Compound & System & Method & Remark & Electronic reaction energy [eV] & Reaction free energy with each gas at 1 bar (200 °C) [eV] & Reaction free energy with each gas at 1 bar (300 °C) [eV] & Reaction free energy with each gas at 1 bar (400 °C) [eV] \\
\hline
reaction Mo(CH2CHCH2)Cp(CO)2(g) + 6 O3(g) → Mo(s) + 10 CO2(g) + 5 H2(g) & - & rev-vdW-DF2 & this method missed its lab check, putting depositions too far uphill & -44.19 & -49.46 & -50.44 & -51.42 \\
reaction MoF$_{5}$(gas) + 13/8 Si$_{2}$H$_{6}$(gas) ⟶ MoSi$_{2}$(solid) + 5/4 SiF$_{4}$(gas) + 39/8 H$_{2}$(gas) & - & r2SCAN+rVV10//rev-vdW-DF2 & this method missed its lab check, putting depositions too far uphill & -8.11 & -9.55 & -9.82 & -10.09 \\
reaction Ni(CH2CHCH2)2(g) + AlI3(g) → NiAl(s) + 3 C2H2(g) + 1/2 H2(g) + 3 HI(g) & - & RPBE//rev-vdW-DF2 & this method missed its lab check, putting depositions too far uphill & 7.26 & 3.52 & 2.88 & 2.23 \\
reaction Co(iPr-amd)2(g) + AlH3(N(CH3)3)(g) → CoAl(s) + 2 CH3CN(g) + 6 C2H4(g) + 3 HCN(g) + 13/2 H2(g) & iPr-amd: N,N'-diisopropylacetamidinate & RPBE//rev-vdW-DF2 & this method missed its lab check, putting depositions too far uphill & 8.20 & -4.83 & -7.13 & -9.43 \\
reaction Ir(CH2CHCH2)3(g) + 21/2 H2(g) → Ir(s) + 9 CH4(g) & - & r2SCAN+rVV10//rev-vdW-DF2 & this method missed its lab check, putting depositions too far uphill & -11.82 & -9.37 & -9.17 & -8.93 \\
reaction 3/2 TiSi2(s) + Si2Cl6(g) → 5 Si(s) + 3/2 TiCl4(g) & - & RPBE//rev-vdW-DF2 & this method missed its lab check, putting depositions too far uphill & -0.65 & -1.03 & -1.10 & -1.17 \\
reaction 1/2 Mo(s) + HI(g) → 1/2 MoI2(s) + 1/2 H2(g) & - & r2SCAN+rVV10//rev-vdW-DF2 & not checked against measurements & -1.01 & -0.53 & -0.44 & -0.35 \\
overall reaction Ru(PF$_{3}$)$_{5}$(g) + 15 H$_{2}$(g) → Ru(s) + 5 PH$_{3}$(g) + 15 HF(g) & - & rev-vdW-DF2 & this method missed its lab check, putting depositions too far uphill & 9.30 & 5.86 & 4.94 & 4.06 \\
reaction NiCp(NO)(g) + 2 SiH3Cl(g) → NiSi2(s) + 5/2 C2H2(g) + 2 H2(g) + NO(g) + 2 HCl(g) & - & optB88-vdW//rev-vdW-DF2 & this method missed its lab check, putting depositions too far uphill & 6.50 & 3.18 & 2.56 & 1.93 \\
the reaction 5/13 Al3Ta(s) + AlH(CH3)2(g) → 7/13 Al4C3(s) + 5/13 TaC(s) + 7/2 H2(g) & - & rev-vdW-DF2 & this method missed its lab check, putting depositions too far uphill & -0.51 & -1.95 & -2.14 & -2.34 \\
reaction 2 Ru(dmbd)(CO)3(g) + 3 SiH3N(CH3)2(g) → Ru2Si3(s) + 3 CH3NCH2(g) + 6 C2H2(g) + 6 CO(g) + 10 H2(g) & dmbd: 2,3-dimethylbutadiene & optB88-vdW//rev-vdW-DF2 & this method missed its lab check, putting depositions too far uphill & 21.94 & 6.38 & 3.64 & 0.89 \\
reaction 3 Ir(acac)3(g) + 10 SiH3Cl(g) → Ir3Si5(s) + 9/2 CH3CHCH2(g) + 5 SiCl2(g) + 9 CH2CO(g) + 9/2 C2H4(g) + 9/2 CO2(g) + 15 H2(g) & acac: acetylacetonate & rev-vdW-DF2 & this method missed its lab check, putting depositions too far uphill & 15.93 & -7.74 & -12.14 & -16.52 \\
reaction WF$_{6}$(g) + 10 SiH$_{3}$Cl(g) → WSi$_{2}$(s) + 5 SiCl$_{2}$(g) + 3 SiF$_{2}$(g) + 15 H$_{2}$(g), per WF$_{6}$ consumed & - & r2SCAN+rVV10//rev-vdW-DF2 & this method missed its lab check, putting depositions too far uphill & 7.34 & -0.71 & -2.21 & -3.71 \\
the reaction Rh(hfac)(CO)2(g) → Rh(s) + 15/4 C(s) + 5/4 CF4(g) + 2 CO2(g) + HF(g) & hfac: hexafluoroacetylacetonate & rev-vdW-DF2 & this method missed its lab check, putting depositions too far uphill & -3.29 & -5.35 & -5.74 & -6.13 \\
reaction TaF$_{5}$(gas) + 13/4 Si$_{3}$H$_{8}$(gas) ⟶ TaSi$_{2}$(solid) + 5/4 SiF$_{4}$(gas) + 13/2 SiH$_{4}$(gas) & - & optB88-vdW//rev-vdW-DF2 & this method missed its lab check, putting depositions too far uphill & -2.99 & -4.31 & -4.56 & -4.79 \\
the reaction Ru(C6H6)(chd)(g) + 16 Al(CH3)2Cl(g) → RuAl2(s) + 6 AlH(CH3)2(g) + 8 Al(CH3)Cl2(g) + 2 C6H6(g) + C2H2(g) + 10 CH3(g) & chd: 1,3-cyclohexadiene & rev-vdW-DF2 & this method missed its lab check, putting depositions too far uphill & 22.17 & 14.25 & 12.95 & 11.64 \\
reaction Ti(N(CH3)2)2Cl2(g) + 3/2 [AlI3]2(g) + 7/2 H2(g) → TiAl(s) + 2 AlCl(g) + 2 CH3NCH2(g) + 9 HI(g) & - & rev-vdW-DF2 & this method missed its lab check, putting depositions too far uphill & 15.78 & 10.10 & 9.07 & 8.06 \\
reaction 1/2 [RhCl3]2(g) + 3/2 HCOOH(g) → Rh(s) + 3/2 CO2(g) + 3 HCl(g) & - & RPBE//rev-vdW-DF2 & this method missed its lab check, putting depositions too far uphill & -1.77 & -3.45 & -3.74 & -4.03 \\
reaction 3 Pt(MeCp)(CH3)3(g) + SiHCl3(g) → Pt3Si(s) + 3 cyclo[C(CH2)CHCHCHCH](g) + 2 C2H4(g) + 5 CH4(g) + 3 HCl(g) & - & r2SCAN+rVV10//rev-vdW-DF2 & this method missed its lab check, putting depositions too far uphill & -0.39 & -6.58 & -7.73 & -8.87 \\
reaction Ti(CH3CH(CH3)O)4(g) + 2 SiH3N(CH3)2(g) → TiSi2(s) + 4 CH3C(CH3)O(g) + 2 CH3NCH2(g) + 6 H2(g) & - & rev-vdW-DF2 & this method missed its lab check, putting depositions too far uphill & 8.12 & 0.93 & -0.32 & -1.58 \\
reaction Ru(tmm)(CO)3(g) + 6 AlH3(N(CH3)3)(g) → RuAl6(s) + CH3C(CH2)CH3(g) + 6 N(CH3)3(g) + 3 CO(g) + 8 H2(g) & tmm: trimethylenemethane & r2SCAN+rVV10//rev-vdW-DF2 & this method missed its lab check, putting depositions too far uphill & -0.81 & -7.76 & -9.14 & -10.52 \\
the reaction 3 RhF6(g) + 17 SiH3Cl(g) → Rh3Si4(s) + 9/2 SiF4(g) + 17/2 SiCl2(g) + 51/2 H2(g) & - & r2SCAN+rVV10//rev-vdW-DF2 & this method missed its lab check, putting depositions too far uphill & -38.54 & -49.75 & -51.83 & -53.95 \\
reaction 1/3 Ru(s) + RuH2(PF3)4(g) → 2/3 Ru2P(s) + 10/3 PF3(g) + 2 HF(g) & - & optB88-vdW//rev-vdW-DF2 & this method missed its lab check, putting depositions too far uphill & 2.32 & -0.97 & -1.62 & -2.26 \\
reaction 4 Ru(tmm)(CO)3(g) + 95/3 Al(CH3)3(g) + 16/3 H2(g) → Ru4Al13(s) + 56/3 AlH(CH3)2(g) + 8 C2H2(g) + 12 CO(g) + 173/3 CH3(g) & tmm: trimethylenemethane & rev-vdW-DF2 & this method missed its lab check, putting depositions too far uphill & 131.01 & 85.82 & 77.91 & 70.08 \\